At the DFT (r2SCAN) level, Ti2AgAl in P4/mmm shows an average Ti Bader charge of 0.94 e, an average Ag Bader charge of -1.02 e and an average Al Bader charge of -0.86 e.
At the DFT (r2SCAN) level, KNiUS3 in Cmcm shows an average K Bader charge of 0.84 e, an average Ni Bader charge of 0.40 e, an average U Bader charge of 2.03 e and an average S Bader charge of -1.09 e.
According to r²SCAN+rVV10, C13H11N3O in P-1 has an average C Bader charge of 0.31 e, an average H Bader charge of 0.11 e, an average O Bader charge of -1.26 e and an average N Bader charge of -1.31 e.
According to r²SCAN+rVV10, Rb2BeBr4 in P21/m has an average Rb Bader charge of 0.85 e, an average Be Bader charge of 1.69 e and an average Br Bader charge of -0.85 e.
At the DFT (r2SCAN) level, TlPm(SO4)2 in C2/m shows an average Tl Bader charge of 0.90 e, an average Pm Bader charge of 2.39 e, an average S Bader charge of 4.10 e and an average O Bader charge of -1.44 e.
At the DFT (r2SCAN) level, CaAg in Pm-3m shows an average Ca Bader charge of 1.34 e and an average Ag Bader charge of -1.34 e.
At the DFT (r2SCAN) level, Zr3Pd4Zn2 in C2/m shows an average Zr Bader charge of 1.66 e, an average Pd Bader charge of -1.19 e and an average Zn Bader charge of -0.12 e.
According to DFT (r2SCAN), Ca2PbOsO6 in R3 has an average Ca Bader charge of 1.60 e, an average Pb Bader charge of 1.38 e, an average Os Bader charge of 2.49 e and an average O Bader charge of -1.18 e.